First-principles data

## Pb3CdTe4 [Pmmm, No. 47], (001) in-plane biaxial strain of -2%
PET-OMAD-S (machine-learned potential) results
strain energy per atom: 6.404 meV per atom
mean in-plane stress (negative in compression): -1.669 GPa

## Co7Al [Fm-3m, No. 225], +1.5% [001] uniaxial strain, lateral dimensions fixed
MEAM (force field) results
strain energy per atom: 2.104 meV per atom
σ (uniaxial, tension positive): 3.725 GPa

## Na3WO3F3 [R3, No. 146], +2.4% [0001] uniaxial strain, lateral dimensions fixed
AM05 results
strain energy per atom: 1.442 meV per atom
σ (uniaxial, tension positive): 1.376 GPa

## ordered In0.2Al0.8P0.2As0.8 [R3m, No. 160], uniaxially strained by -1.5% along [0001]
GFN1-xTB (tight binding) results
strain energy per atom: 1.377 meV per atom
σ (uniaxial, tension positive): -1.319 GPa